Compound, Symmetry, System, Functional, Remark, Result, observed
Nb2W3Mo4, P-3m1, "(11-20) surface, 8.9 Å film", vdW-DF3-opt2, doubtful: it includes the strain energy of another functional's geometry, surface energy 3.18 J/m2, -
KCaBrI₂(010), P2₁/m, 6.9 Å film, r2SCAN meta-GGA, -, ionization energy 6.29 eV, -
MnBr₂, P6₃mc, -, r2SCAN+rVV10, -, largest spin moment on one atom 4.518 μB, "MnBr2 (CdI2 type, P-3m1): ordered moment = 5 μB (for Mn)"
ScPtAgZn(110), F-43m, 11.3 Å film, DFT-LDA, -, work function 4.43 eV, -